| Compound | Space group | Case | Functional | Remark | Result |
|---|---|---|---|---|---|
| extra hydrogen atom in an interstitial position near the boundary between Al2O3 (amorphous) and WSe2 (monolayer) | - | 0.4 Å into the monolayer WSe2 from interface 2, bonded to 1 O at charge +1, bonded to 1 Al at charge -1, Fermi level at the VBM of monolayer WSe2, against H2 molecules | HISS | one site in one model; includes a wider rearrangement of the stack; not converged with the cell's size; its depth differs with its charge; not checked against measurements | ΔHf (q = +1) -0.81 eV |
| the reaction AlH3(N(CH3)3)* → AlH3* + N(CH3)3* on Mo(110) precovered with 2.3 acac per nm² | - | 1.75 nm² cell, acac: acetylacetonate | harmonic transition-state theory on optB88-vdW//rev-vdW-DF2 | the same calculation in rev-vdW-DF2 missed its lab check on clean surfaces' barriers; the layer has a lower arrangement that the search missed; only an estimate, as no saddle converged; may be too fast, as any rise to the separated fragments isn't counted | log10 of the probability of reaction per impinging gas molecule at 300 °C, provided the layer does not block it 0.0 |
| AbA–BcB–CaC–BcB–CaC-stacked 5-layer MoSe2 slab | - | anion positions in capital letters, lowest atomic plane first | rev-vdW-DF2 with spin-orbit coupling | not checked against measurements | difference in mean electrostatic potential at the atomic sites (layer 2 minus layer 1, counted from the bottom) -43.6 mV; difference in mean electrostatic potential at the atomic sites (layer 3 minus layer 2, counted from the bottom) -52.0 mV; difference in mean electrostatic potential at the atomic sites (layer 4 minus layer 3, counted from the bottom) 49.7 mV; difference in mean electrostatic potential at the atomic sites (layer 5 minus layer 4, counted from the bottom) -61.0 mV |
| GaAs | - | Si on the Ga site complexed with the Ga vacancy, charge 0, spin 1, about C1 symmetry, nucleus: As with 3 Ga at 2.45 to 2.46 Å, with the most spin | HSE06 | the ground state is unsure; the isotropic part lacks core polarization; in a test radical the isotropic part was over 25% off the all-electron value | ⁷⁵As isotropic hyperfine coupling constant a_iso 145 MHz; axial hyperfine interaction parameter b for ⁷⁵As (where A∥ = a + 2b) 90.7 MHz |
| clean rutile TiO2(110) slab | - | ordered monolayer of the phosphonic acid C6H6F9O3P (R-PO(OH)2 → RPO3H* + H*, R = 1H,1H,2H,2H-perfluorohexyl, H* on a surface anion), molecules packed at 3.49 per nm², 2 to a cell | rev-vdW-DF2 | not checked against measurements; sensitive to the slab's thickness; protons moved, so the layer isn't quite the equation's product | per-molecule reaction energy ΔEr (from the uncoated surface and gaseous reactant, ΔEr < 0 favorable) -2.63 eV; grafting energy per unit area from the vapour onto the ungrafted surface (negative = favourable) -9.2 eV/nm² |
| reaction Ni(CH2CHCH2)(Cp)* → Ni(CH2CHCH2)* + (Cp)* on Ni-terminated δ-Ni2Si(100) (axes b < a < c) precovered with 13.4 Si per nm² | - | 1.05 nm² surface supercell | optB88-vdW//rev-vdW-DF2 | the same calculation in rev-vdW-DF2 missed its lab check on clean surfaces' barriers; the surface itself rearranges; DFT didn't follow the whole path | forward activation barrier from the adsorbed reactant 0.51 eV |
| trigonal Ta2C | #164 | Cl interstitial defect, lowest-energy site, Cl referenced to HCl with H2 as by-product | PBEsol on rescaled r²SCAN geometries | not checked against measurements; the lowest interstitial has a host atom off its site, which may take a high barrier to reach; in the undisturbed crystal it would dissolve less, bind to vacancies more strongly and perhaps move faster | solution energy E_sol excluding zero-point energy 4.58 eV; solution energy E_sol with r²SCAN ZPE 4.60 eV |
| amorphous Al2O3/amorphous InGaZnO4 heterostructure | - | In atom (bonded to 5 O at 2.04 to 2.43 Å; 3.5 Å from the defect's centre; 0.5 Å into the amorphous InGaZnO4 from the interface) at an O vacancy with added S (charge +6; 0.9 Å into the amorphous InGaZnO4 from the interface) in a stack | PBEsol ΔSCF on HSE06 geometries | atoms' shifts narrowly missed their lab check; one small model of the interface; includes a wider rearrangement of the stack; an unsure alignment; atoms move off their sites; a final state kept from drawing electrons into an empty level | ΔEB(In 3d) relative to the same atom in the defect-free system 0.55 eV; initial-state In 3d binding energy shift relative to the same atom in the defect-free structure 0.60 eV; screening part of the defect-induced In 3d core-level shift (same atom, with vs. without the defect) -0.05 eV |
| amorphous Ga-Zn oxide (Ga:Zn = 5:1) | - | Ga atom (bonded to 4 O at 1.82 to 1.92 Å), defect-free, quenched sample 4 | HSE06 on r²SCAN geometries | such values missed their lab check; a learned potential made the glass | C_Q(⁷¹Ga) 18.2 MHz |
| (101) surface of α-cristobalite SiO2 with 4.9 Q³ silanols/nm² | - | band of the bend of OH bonded to Si (mixed with the Si-O stretch of OH bonded to Si; motion of the slab's own bonds; the higher in wavenumber of 2 such; one mode per cell) at the reacting site after the step Hf-O-H* + TiCl4 → Hf-O-TiCl3* + HCl (earlier: HfCl4 binds at O-H and loses Cl as HCl, then H2O replaces the grafted group's Cl with OH, releasing HCl (three times)), 1.6 nm² supercell | PBEsol | not checked against measurements; the product may have lower forms; rough, from few k-points | IR band intensity per simulation cell (sum over both field directions parallel to the surface) 45 km/mol |
| bare β-Si3N4(10-10) | - | S atom (bonded to H and C, and to Si of the surface) of intact adsorbed EtSH, coverage 0.76 per nm² | r²SCAN ΔSCF on r²SCAN+rVV10 geometries | its lab check passed, but had no case like this | S 2p3/2 BE (vs. E_vac of the adsorbate-free surface, one-point calibration to experiment) 171.23 eV |
| Ti substituting for Al at the coincidence interface of NiAl(110) with N-terminated wurtzite AlN(000-1) | - | one solute atom per 0.93 nm², matched at 8:11 surface cells, rotated by 12.4°, AlN strained by 3.7% and -2.7% | r2SCAN | not checked against measurements; an idealized interface, with no sites tried inside the AlN; the conductor would break within itself first | substitutional-solute segregation energy to the NiAl fracture surface from bulk NiAl (negative for favorable segregation) -0.30 eV |
| interstitial F at the coincidence interface of IrAl(110) with O-terminated α-quartz SiO2(0001) | - | lowest-energy site, one solute atom per 1.27 nm², 10:6 surface unit cell match, twist angle 0°, SiO2 strain 1.4% and -0.6% | r2SCAN | an idealized interface, with no sites tried inside the SiO2; the partner has distorted; the host has moments that may be an artifact | r_min(F–Al) measured from the solute 1.78 Å; F solute charge from Bader analysis -0.96 e; F solute Voronoi volume 15.3 Å3 |
| α-Al2O3 | #167 | Ca on the Al site complexed with Hf on the Al site, charge +2, spin 1, about C1 symmetry, nucleus: O with 4 Al at 1.88 to 2.16 Å and 1 O at 2.13 Å, 7.15 Å from the atom with the most spin | DD-PBE0 on HSE06 geometries | - | ¹⁷O A_iso -32.6 MHz; ¹⁷O anisotropic hfi parameter (A∥ − a)/2 -40.7 MHz; nuclear quadrupole coupling constant of ¹⁷O -8.52 MHz; Voronoi spin population of the atom 0.491 electrons |
| aqueous cleavage of the Si-Ge bond of SiH-Ge at a corner of a ten-atom cage cut from silicon and capped with H, as on a (111) face, with Si elsewhere (a cluster model of SiGe) by F⁻ | - | associative pathway, 3 additional explicit waters, etchant concentration 1 mol/L | ωB97M-V/C-PCM//B3LYP-D4 | this method missed its lab check | ΔG(separated reactants → reactant complex) at 25 °C 43.2 kJ mol⁻¹; ΔG_TS1 relative to the sum of the isolated reactants (Si–F bond making, T = 25 °C) 50.4 kJ mol⁻¹; ΔG for forming the first intermediate, an adduct, from the separate reactants at 25 °C 38.8 kJ mol⁻¹; ΔG(separated reactants → Int2) at 25 °C, with the bond cleaved and a new substituent on the central atom 60.6 kJ mol⁻¹; G(Int3) − G(separated reactants) at 25 °C (Int3: bond cleaved, new group on the centre) 66.5 kJ mol⁻¹; ΔG‡ of TS4 (H transfer) measured from the separated reactants at 25 °C 86.8 kJ mol⁻¹ |
| hexagonal La2O3 | #164 | Ge on the La site complexed with N on the O site, charge +1, spin 1/2, on the O site with 4 La at a mean 2.39 Å, about C1 symmetry, nucleus: La with 6 O at 2.36 to 2.69 Å and 1 N at 2.73 Å, 2.73 Å from the atom with the most spin | HSE06 | this charge is never the stable one; the isotropic part lacks core polarization | smallest-magnitude principal value of the ¹³⁹La hyperfine tensor 24.4 MHz; middle eigenvalue of the ¹³⁹La hyperfine interaction tensor (ordered by absolute value) 25.1 MHz; principal ¹³⁹La hyperfine coupling of largest magnitude 71.0 MHz |